DFT results

At the r²SCAN level, HfO2 with the monoclinic P21/c structure and dual cation substitution by Si (3.12%) and Ti (3.12%) (stress-free, Hf30SiTiO64 SQS supercell, one configuration) (remark: not checked against measurements) shows a mean optical dielectric constant of 4.56.

According to PBEsol ΔSCF on HSE06 geometries, a Zr atom (bonded to 5 O at 2.04 to 2.48 Å; 2.5 Å from the defect's centre; 2.0 Å into the amorphous ZrO2 from the interface) at an O vacancy (charge 0; 3.1 Å into the amorphous ZrO2 from the interface) in a stack of amorphous Al2O3 with an amorphous ZrO2 overlayer (remark: atoms' shifts narrowly missed their lab check; one small model of the interface; includes a wider rearrangement of the stack) has a ΔBE (Zr 3d, same atom, with defect minus without) of -1.41 eV, a ΔEB^initial(Zr 3d) vs. the same atom without the defect of -0.74 eV and a final-state component of the Zr 3d CLS vs. the same atom in the defect-free cell of -0.67 eV.

According to ωB97M-V//ωB97X-D3(BJ), gaseous FeOCl (name: chlorooxoiron) (remark: a ground state's spin is unsure) has an E(anion, optimized) − E(anion, neutral geometry) of -0.07 eV.

According to r2SCAN+rVV10 with HSE06 band edges, Hf_Bi in BiSbTe3 [P2/m] (ordered phase of the alloy) (remark: a further charge may be stable; this method missed its lab check) has a most positive thermodynamically stable charge state of 1 e and a lower end of the stable charge-state range of 0.00 e.

According to one-shot HSE06 on r2SCAN+rVV10 orbitals and geometries, an unsupported orthorhombic SnO2(100) film (α-PbO2 type, Pbcn, 6 cation layers) (bare slab, Miller indices for a 4.7 × 5.7 × 5.2 Å cell) (remark: not checked against measurements; a one-shot gap may be too wide; the k-mesh can miss a band edge) has an electron affinity E_vac − EC (bulk EC, avg. of both faces) of 6.61 eV.

At the r2SCAN+rVV10 level, monoclinic P21/c ZrO2 with 9.38% cation-site Zn doping and 4.69% of O sites vacant for charge compensation (stress-free, Zr29Zn3O61 SQS supercell, one configuration) (remark: not checked against measurements) shows a total energy relative to the ferroelectric orthorhombic phase (Pca21) of -31.7 meV per formula unit.

At the DLPNO-CCSD(T)/CBS//B3LYP-D4 plus ωB97M-V/SMD solvation with no outer waters level, the aqueous equilibrium [Sc(H2O)7]³⁺ + NH3 ⇌ [Sc(NH3)(H2O)7]³⁺ (remark: the same calculation in ωB97M-V/SMD missed its lab check; the method's mean absolute error on like measurements is 9.5 log units) shows a lg K for complex formation at 25 °C of 1.1.

At the r²SCAN level, an O atom (bonded to 4 In; 3.04 Å from the defect) at an O vacancy holding one H (charge -1; as H on metal; the missing O was bonded to 4 In; nearest metals Ga at 1.6 Å, In at 2.2 Å, In at 2.3 Å, In at 2.6 Å and In at 3.7 Å) in a-InGaO (In:Ga = 3:1) (remark: not checked against measurements; a learned potential made the glass; it may ionize in a larger cell; metals trap two of the electrons, and in HSE06 such forms are almost never as stable as charge +1; without the cell's charged background, about 0.2 eV higher per unit of positive charge; with the core hole its sign may differ) shows an initial-state O 1s core-level shift (CLS) from the mean O binding energy in the defect-free film of 0.63 eV and a ΔEB(O 1s, initial state) with respect to the same site in the defect-free cell of 0.11 eV.